CdI2-type PtSe2, external pressure of 0.5 GPa
functional: DFT (LDA)
near-Fermi-level density of states (DOS, window half-width ≈ 0.2 eV): 0.255 states/eV per atom

GeSi2O6 (C2, monoclinic), biaxial ε_∥ = +1.6%, (001) plane
functional: DFT-PBE
m_e*: 0.55 m_e

LaCuTi2O6 (P4/mmm, tetragonal)
functional: HSE03
calculated E_g^dir: 3.042 eV

Pb4SnSe5 (I4/mmm), +0.8% biaxial strain in the (001) plane
functional: HSEsol
calculated band-gap energy: 0.32 eV